[HSE] SiO₂ on the polar planes of SiC (4H polytype), O atom (bonded to 2 Si at 1.61 to 1.75 Å with an angle of 127°; 2.6 Å from the defect's centre; 0.8 Å into the amorphous SiO2 from the interface at the Si face (0001) of 4H-SiC) at a C vacancy (charge -2; 1.3 Å into the 4H-SiC from the interface at the Si face (0001) of 4H-SiC) in a stack (remark: one small model of the interface): ground-state intrinsic atomic orbital charge q_IAO of O = -0.94 e
[r²SCAN] Ru grain-boundary diffusion in fcc Ir along the Σ5 (310)[001] symmetric tilt boundary (remark: this method missed its lab check): activation energy Q for diffusion parallel to [001], incl. any defect formation = 2.39 eV, activation energy Q for diffusion parallel to [13̄0], incl. any defect formation = 2.37 eV
[r²SCAN] α-quartz GeO2 (P3121), F on O's site, net spin 1 μB at charge 0 and 0 μB at charge -1, in a metastable form at charge 0 (remark: one charge is never the lowest (negative U); it has rearranged away from the named sites; the carrier moves to other atoms on the way, and a lower barrier may exist; one vibration describes it poorly; such barriers missed their lab check, and real ones can be far lower): classical activation energy for hole capture at charge -1, from the CC diagram = 0.32 eV
[PBE0-D3(BJ) on a saddle from the learned potential OrbMol-v2] gas-phase protolysis TaH3Cp2 + HBr → TaH3CpBr + CpH (remark: not checked against measurements; DFT didn't confirm this saddle): electronic energy of the transition state for step 1 of 2 on the singlet pathway relative to the separated reactants = 96.5 kJ mol⁻¹, electronic energy of the transition state for step 2 of 2 on the singlet pathway relative to the separated reactants = 137.9 kJ mol⁻¹
[HSE] zinc-blende CSi, Au replacing C, charge state +1 (remark: rough, as its electronic state depends on the k-points; the force constants are rough): on-site force constant of Au along the softest direction = 14.2 eV/Å², on-site force constant of Au along the intermediate principal axis = 14.5 eV/Å², on-site force constant of Au along the stiffest direction = 21.1 eV/Å²
[r²SCAN+rVV10] ClF₃ adsorbed on the clean Ti(0001) surface, coverage 0.84 per nm², reacted: split into Cl (on Ti) and 3 × F (on Ti), 3 Cl-F bonds opened (remark: the slab's magnetism is unchecked; the slab's magnetism is probably much exaggerated): adsorption-induced work function change = -0.01 eV, magnitude of the net Hirshfeld spin moment on the adsorbate = 0.23 μB
[r²SCAN] c-In₂O₃, Mo replacing In next to an In vacancy defect, In sites with 6 O ligands, mean bond length 2.19 Å, and 6 O ligands, mean bond length 2.19 Å, net spin moment 1 μB when the charge is +3 and 0 μB when it is +2 (remark: one charge is never the lowest (negative U); this method missed its lab check): transition level ε(2+/3+) measured from the VBM = 0.58 eV, transition level ε(2+/3+) measured down from the CBM = 1.09 eV
[harmonic transition-state theory on optB88-vdW//rev-vdW-DF2] (CH₃)₃CNH₂* dissociation to CH₃C(CH₂)(CH₃)NH₂* + H* on CH₂CHCH₂/Ru(0001) with 2.9 CH₂CHCH₂ species/nm², cell cross-section 1.02 nm^2 (remark: the same calculation in rev-vdW-DF2 missed its lab check on clean surfaces' barriers; any barrier to entering the layer is left out; may be too fast, as any rise to the separated fragments isn't counted): log10 γ (reaction probability per gas-phase collision with the surface, no blocking by the layer, 300 °C) = -2.8
[PBEsol on r²SCAN geometries] F/Si(100) at a coverage of 13.5 atoms/nm² (starting from the clean p(2×2) buckled-dimer surface), one impact of a neutral 50 eV Ar atom, perpendicular incidence, aimed 0.1 Å off the highest Si atom, path 1.30 Å from F (0.8 Å above the top) and 1.50 Å from F (0.6 Å above the top), substrate at 0 K, at maximum force on the projectile (remark: not checked against measurements; one trajectory, not a mean): system potential energy measured from that of the unperturbed target and the free projectile = 24.59 eV
[rev-vdW-DF2] adsorbate-free Ni(111) surface, ordered monolayer of the phosphonic acid C10H6F17O3P (R-PO(OH)2 → RPO3H* + ½ H2, R = 1H,1H,2H,2H-perfluorodecyl), molecules packed at 2.4 per nm², 1 to a cell (remark: not checked against measurements): per-molecule reaction energy ΔEr (from the uncoated surface and gaseous reactant, ΔEr < 0 favorable) = -2.03 eV, grafting energy per unit area from the vapour onto the ungrafted surface (negative = favourable) = -4.9 eV/nm², substrate work function before coating = 5.36 eV
[DD-r²SCAN] anatase O₂Ti, Co replacing Ti, total spin moment of 1 μB in the 0 charge state and 2 μB in the -1 charge state, with a metastable structure in the -1 charge state (remark: the same atoms are lower as another defect; a lower electronic state was found): transition level ε(1−/0) measured from the VBM = 1.56 eV, transition level ε(1−/0) measured down from the CBM = 2.41 eV
[r²SCAN+rVV10//rev-vdW-DF2] Cl loss from AlCl₃* to give AlCl₂* and Cl* on the Al-terminated (110) facet of Al₃Ta already carrying 15.1 F adatoms per nm², cell cross-section 1.4 nm^2 (remark: the same calculation in rev-vdW-DF2 missed its lab check on clean surfaces' barriers; the surface itself rearranges; the layer rearranges into a lower form than its reference; it may split as it lands; counts from the reactant's rearranged layer; the search may have missed a lower arrangement of the layer; may include a further rebuilding of the surface): Ea from the adsorbed reactant = 0.17 eV
[DD-PBE0 on HSE06 geometries] monoclinic HfO₂ (P2₁/c, No. 14), Ti replacing Hf next to a Li interstitial defect, charge 0, spin 1/2, about C1 symmetry, nucleus: Hf with 7 O at 2.06 to 2.26 Å, 3.39 Å from the atom with the most spin (remark: hardly checked against measurements for such a metal; the isotropic part lacks core polarization): isotropic component of the ¹⁷⁷Hf hyperfine tensor = 5.79 MHz, ¹⁷⁷Hf dipolar HFC A_dip (A∥ = A_iso + 2A_dip) = 0.23 MHz
[B3LYP-D4/C-PCM with no outer waters] aqueous species TiCl₂(OH)₃(H₂O)²⁻, distorted octahedral, S = 1/2: length of the O–H bond to the most positive H atom = 0.975 Å, ZPVE = 166.3 kJ mol⁻¹, coordination number of the Ti center = 6
[rev-vdW-DF2//r²SCAN+rVV10] H/InN(0001̄), reaction GaH(g) → GaH* (adsorption of a growth species), 3/4 ML H, 1.30 nm² supercell (remark: not checked against measurements): adsorption energy E_ads (negative if bound) = -1.41 eV
[PBE0-D3(BJ)/SMD//B3LYP-D4 with no outer waters] aqueous ligand exchange [V(H₂O)₆]³⁺ + C₆H₄O₂²⁻ → [V(C₆H₄O₂)(H₂O)₄]⁺ + 2 H₂O, ligand, in any protonation state: catecholate (remark: the same calculation in ωB97M-V/SMD missed its lab check; the method's mean absolute error on like measurements is 10.0 log units): log10 of the association constant at 25 °C = 45.7